Computed values

compound  symmetry  system  method  smallest-magnitude principal component of the carbon-13 HFC tensor [MHz]  middle principal component of the carbon-13 HFC tensor (ordered by magnitude) [MHz]  ¹³C hyperfine tensor eigenvalue with the largest absolute value [MHz]  core-polarization contribution to the ¹³C isotropic hyperfine coupling constant [MHz]
4H-silicon carbide  -  substitutional Al impurity at the Si site paired with a substitutional Cl impurity at the C site (Al_Si–Cl_C), 4H polytype, charge -1, spin 1/2, on the hexagonal site of C and the quasi-cubic site of Si, about C1 symmetry, nucleus: C with 4 Si at 1.88 to 1.89 Å, 4.39 Å from the atom with the most spin, mean of 2 alike  HSE  23.1  23.1  26.9  -0.76
C  Fd-3m  Si on C's site next to a vacancy of C, charge 0, spin 1, about D3d symmetry, nucleus: C with 3 C at 1.52 to 1.54 Å and 1 Si at 1.99 Å, with the most spin, mean of 6 alike  HSE  26.7  26.8  63.5  -13.8